Calculated properties

crystal, system, theory, remark, "S 2p3/2 BE (vs. E_vac of the adsorbate-free surface, one-point calibration to experiment) [eV]"
pristine monoclinic HfO2(001), "S atom (bonded to H and C, and to Hf of the surface; donating an H bond to O) of intact adsorbed EtSH, coverage 0.95 × 10¹⁴ cm⁻²", PBEsol ΔSCF on r²SCAN+rVV10 geometries, "its lab check passed, but had no case like this; the surface is metastable, as it has a lower form; at best metastable, as a reacted form is lower", 169.09